Simulation summary

Within DFT (PBE), Fe3CoB4 in Pm (-2.25% biaxial strain in the (001) plane) (remark: doubtful) is found to have a strain energy per atom of 11.53 meV/atom. GaSe in I4/mcm (-2.4% uniaxial strain along [110]) was studied in DFT-LDA, where its strain energy per atom equals 2.740 meV/atom and its axial stress under uniaxial loading (tensile positive) equals -1.607 GPa. Within DFT (PBEsol), lithium indate in R3̄m (+1.5% uniaxial strain along [0001]) is found to have a strain energy per atom of 0.795 meV/atom and an axial stress under uniaxial loading (tensile positive) of 1.959 GPa. Within SevenNet-0 (machine-learned potential), Co2GeSi in P21 (-1% biaxial strain in the (001) plane) is found to have a strain energy per atom of 1.858 meV/atom and a mean in-plane stress (negative in compression) of -2.572 GPa. A nanosheet of Mo₃S₄Te₂ (+1.6% uniaxial strain along a shortest lattice vector) was studied in MACE-MPA-0 (machine-learned potential), where its strain energy per atom equals 2.448 meV/atom and its in-plane uniaxial stress (+ tensile, − compressive) equals 1.528 N/m. Within DFT (PBEsol), SiGe₂N₄ in P2₁/m (+0.5% biaxial strain in the (001) plane) is found to have a strain energy per atom of 0.549 meV/atom and a mean in-plane stress (negative in compression) of 1.886 GPa. Cd₂ZnTe₃ in Cmc2₁ (+2% biaxial strain in the (010) plane, other dimensions held) was studied in bond-order (force field), where its strain energy per atom equals 7.493 meV/atom and its mean in-plane stress (negative in compression) equals 1.810 GPa. calcite-type gallium orthoborate (+2% biaxial strain in the (10-10) plane) was studied in DFT (PBEsol), where its strain energy per atom equals 7.567 meV/atom and its mean in-plane stress (negative in compression) equals 6.789 GPa. Mg₃ZnO₄ in Pm3̄m (+2% biaxial strain in the (001) plane, other dimensions held) was studied in PET-OMat-S (machine-learned potential), where its strain energy per atom equals 7.945 meV/atom and its mean in-plane stress (negative in compression) equals 6.141 GPa. Ti₄GaAl₃ in Pmmm (+0.5% biaxial strain in the (010) plane) was studied in MACE-MPA-0 (machine-learned potential), where its strain energy per atom equals 0.602 meV/atom and its mean in-plane stress (negative in compression) equals 1.220 GPa. Within MACE-MPA-0 (machine-learned potential), ScBiFe₂O₆ in R3 (-3% biaxial strain in the (0001) plane) is found to have a strain energy per atom of 19.24 meV/atom and a mean in-plane stress (negative in compression) of -8.256 GPa. Cd₃S₂Se in P3m1 (+1.5% biaxial strain in the (0001) plane) was studied in Stillinger-Weber (force field), where its strain energy per atom equals 4.589 meV/atom and its mean in-plane stress (negative in compression) equals 1.860 GPa.